First-principles data

compound	case	method	remark	ΔγGB (specific resistance change from the clean GB) [fΩ m²]	resistance–area product (RA) [fΩ m²]	1 − T̄ (T̄ = mean electron transmission probability) [%]	areal Landauer conductance [×10¹⁵ S/m²]
Mn at the Σ5 (310)[001] symmetric tilt grain boundary in bcc Mo	substituting for Mo, 3.19 solute atoms per nm²	LDA + Landauer transport	the same calculation in r2SCAN missed its lab check on pure metals' clean boundaries; the functionals differ widely on the added resistance; what a magnetic solute adds depends strongly on the functional; the functionals differ on the solute's moment; may not be converged	0.048	0.678	46.5	0.6858